Calculated properties

Li2B2S5 (Cmcm); r²SCAN; elastic constant (C44): 7.2 GPa; elastic constant (C55): 6.8 GPa; elastic constant (C66): 7.3 GPa
La2AlCrO6 (C2/m); r2SCAN+U; electron density of states mass: 0.90 m_e; effective density of conduction states at 300 K: 2.1e+19 per cm³; distance to the next conduction band of its spin: 0.16 eV; hole mass: 4.0 m_e; hole density of states mass: 5.3 m_e; effective density of valence states at 300 K: 3.1e+20 per cm³
Tl5Zr2F13 (C2/m); r²SCAN; field gradient Vzz (Zr): -4.47 ×10²¹ V/m²; field gradient's asymmetry (Zr): 0.96; quadrupole coupling size (Zr): 19.0 MHz; highest NQR line (Zr): 5.06 MHz
WGeAs (C2/m); r²SCAN; energy of formation: 0.0 eV/atom